Computed values

Task: estimate the r²SCAN+rVV10 result for C12H6N4O2S [P-1].
Answer: hole effective mass at 13° from the normal to the ab plane 5.6 mₑ, effective mass of holes at 25° to the bc-plane normal 12 mₑ and hole effective mass along a direction 14° from [110] 20 mₑ

Task: estimate the r2SCAN meta-GGA result for Fe2Sr2OSe2F2 [I4/mmm].
Answer: m* of holes parallel to the (001) plane 3.8 mₑ

Q: What does r²SCAN+U give for Na2CaMnAl2(PO4)2(OH)2F4 [P-1]?
A: The hole effective mass along a direction 7° from [1−10] is 15 mₑ.

Task: estimate the r2SCAN meta-GGA result for GaMgYS4 [Imma].
Answer: hole effective mass along a 0.85 mₑ, m*h,∥c 1.1 mₑ and b-axis hole mass mh,b 1.4 mₑ

Q: What does r2SCAN meta-GGA give for UAg2Na2S4 [C2/m]?
A: The b-axis hole mass mh,b is 0.83 mₑ and the effective hole mass along a direction 3° from the a axis is 9.9 mₑ.

Q: What does r²SCAN+rVV10 give for NaK3Rb2Br6 [C2/m]?
A: The hole effective mass along a direction 2° from [101] is 3.1 mₑ, the b-axis hole mass mh,b is 3.7 mₑ and the hole effective mass along a direction 2° from [10−1] is 4.1 mₑ.

Task: estimate the r2SCAN meta-GGA result for Cu3LiS2 [Ibam].
Answer: m*h,∥c 0.57 mₑ, hole effective mass along a 1.8 mₑ and b-axis hole mass mh,b 5.3 mₑ

Q: What does r²SCAN+rVV10 give for SnNa2GeCl6 [R3]?
A: The m* of holes parallel to the (001) plane is 1.4 mₑ and the m*h,∥c is 2.4 mₑ.

Q: What does r2SCAN meta-GGA give for LiPbYS3 [C2/m]?
A: The b-axis hole mass mh,b is 0.23 mₑ, the hole band mass in a direction inclined at 25° to [001] is 0.51 mₑ and the hole effective mass along a direction 11° from [101] is 0.95 mₑ.

Q: What does r2SCAN meta-GGA give for CaLi2GeSe4 [I-42m]?
A: The m* of holes parallel to the (001) plane is 0.51 mₑ and the m*h,∥c is 1.4 mₑ.

Task: estimate the r²SCAN+rVV10 result for C19H18N2O [Cc].
Answer: b-axis hole mass mh,b 6.9 mₑ and m*h,∥c 8.4 mₑ

Task: estimate the r2SCAN meta-GGA result for ThZnN2 [R-3m].
Answer: m* of holes parallel to the (001) plane 0.83 mₑ and m*h,∥c 1.0 mₑ

Task: estimate the r²SCAN+rVV10 result for Sr2ZnZrSe5 [Cmc21].
Answer: m*h,∥c 0.58 mₑ, hole effective mass along a 0.94 mₑ and b-axis hole mass mh,b 1.3 mₑ

Q: What does r2SCAN meta-GGA give for CsNa2LiF4 [Cmcm]?
A: The m*h,∥c is 2.3 mₑ.

Q: What does r2SCAN meta-GGA give for Zr2TiSnO8 [P2]?
A: The hole effective mass along a direction 18° from [101] is 2.4 mₑ, the b-axis hole mass mh,b is 3.3 mₑ and the hole effective mass along a direction 14° from [10−1] is 5.0 mₑ.

Q: What does r²SCAN+rVV10 give for AuAgCs4P2 [C2/m]?
A: The b-axis hole mass mh,b is 0.81 mₑ, the hole effective mass at 7° from the normal to the ab plane is 1.4 mₑ and the effective hole mass along a direction 7° from the a axis is 3.4 mₑ.

Q: What does r²SCAN+U give for VNa4O4 [P-1]?
A: The hole effective mass along a direction 23° from [1−1−1] is 17 mₑ and the hole effective mass along a direction 23° from [11−1] is 26 mₑ.

Q: What does r2SCAN meta-GGA give for RhLiRb2H6 [P-3m1]?
A: The m* of holes parallel to the (001) plane is 48 mₑ and the m*h,∥c is 48 mₑ.

Q: What does r2SCAN meta-GGA give for PbNaFrF6 [P312]?
A: The m* of holes parallel to the (001) plane is 6.9 mₑ and the m*h,∥c is 3.2 mₑ.

Q: What does r2SCAN meta-GGA give for CrYSe3 [Pnma]?
A: The b-axis hole mass mh,b is 0.35 mₑ, the hole effective mass along a is 0.40 mₑ and the m*h,∥c is 1.5 mₑ.

Task: estimate the r²SCAN+rVV10 result for Tb2SiI2 [P-3m1].
Answer: m* of holes parallel to the (001) plane 0.62 mₑ and m*h,∥c 8.6 mₑ

Task: estimate the r²SCAN+U result for CrIn3O6 [P2_1/c].
Answer: hole band mass in a direction inclined at 4° to [001] 3.7 mₑ, b-axis hole mass mh,b 3.7 mₑ and effective mass of holes at 4° to the bc-plane normal 18 mₑ

Task: estimate the r²SCAN+U result for CaMn3C4O12 [R32].
Answer: m* of holes parallel to the (001) plane 10 mₑ and m*h,∥c 5.6 mₑ

Task: estimate the r2SCAN meta-GGA result for OsSc2BiO8 [Cmmm].
Answer: hole effective mass along a 11 mₑ, b-axis hole mass mh,b 11 mₑ and m*h,∥c 18 mₑ

Q: What does r²SCAN+rVV10 give for RhCs3Br6 [C2/m]?
A: The b-axis hole mass mh,b is 5.6 mₑ, the hole effective mass along a is 8.8 mₑ and the hole effective mass mh* normal to the (001) plane is 46 mₑ.

Q: What does r2SCAN meta-GGA give for Li8TcO6 [R-3]?
A: The m* of holes parallel to the (001) plane is 7.3 mₑ and the m*h,∥c is 4.0 mₑ.

Task: estimate the r2SCAN meta-GGA result for PbPuH2F8 [C2/m].
Answer: m*h,∥c 1.6 mₑ and b-axis hole mass mh,b 14 mₑ

Task: estimate the r²SCAN+rVV10 result for Ag3PF8 [C222].
Answer: hole effective mass along a 5.3 mₑ, m*h,∥c 10 mₑ and b-axis hole mass mh,b 31 mₑ

Q: What does r²SCAN+rVV10 give for SrGeI4 [C2/m]?
A: The b-axis hole mass mh,b is 0.68 mₑ, the effective hole mass along a direction 11° from the a axis is 1.2 mₑ and the hole effective mass at 11° from the normal to the ab plane is 5.5 mₑ.

Q: What does r²SCAN+rVV10 give for C14H12N2S4 [P2_1/c]?
A: The hole effective mass along a direction 9° from [10−1] is 13 mₑ, the b-axis hole mass mh,b is 18 mₑ and the hole effective mass along a direction 19° from [101] is 20 mₑ.

Task: estimate the r²SCAN+rVV10 result for Ba2WS5 [I4mm].
Answer: m* of holes parallel to the (001) plane 0.61 mₑ and m*h,∥c 3.4 mₑ

Task: estimate the r2SCAN meta-GGA result for Cs2Na2ThO4 [C2/m].
Answer: hole effective mass at 8° from the normal to the ab plane 3.0 mₑ, effective hole mass along a direction 8° from the a axis 16 mₑ and b-axis hole mass mh,b 18 mₑ